TiN(111), with a full layer of O in the places of the next N, and H on one O in three, reaction OH* + AcOH → OAc* + H2O (AcOH = acetic acid), 0.93 nm² cell / r2SCAN+rVV10 (remark: the saddle may be that of another motion) / H–O separation at the saddle point for the bond that forms 1.00 angstrom / Ti–O separation at the saddle point for the bond that forms 2.06 angstrom / dTS(O–H) of the bond cleaved in the reaction 1.47 angstrom / Ti-O interatomic distance at the TS geometry (min. of 3 bonds broken in the reaction) 2.21 angstrom / longest titanium–oxygen distance in the transition state among the 3 such bonds broken in the reaction 3.60 angstrom / lower bound on the imaginary frequency of the transition state 60 cm⁻¹